DFT results

1. Ba$_3$K$_2$Se$_6$ [Pmm2]: r2SCAN+rVV10 mass density 4.25 g cm⁻³, E$_{hull}$ (compound itself excluded from the hull) 46 meV per atom, E$_{coh}$ 3.94 eV/atom
2. Be$_{13}$Gd [Fm-3c]: r2SCAN+rVV10 volume per atom 9.5 Å3/atom
3. TlNb2O4N [P21/m]: r2SCAN+rVV10 E$_f$ -2.19 eV/atom
4. F$_2$I$_4$K$_2$Nb [I4/mmm]: r²SCAN mass density 3.80 g cm⁻³, E$_{hull}$ (compound itself excluded from the hull) 8 meV per atom, E$_{coh}$ 3.49 eV/atom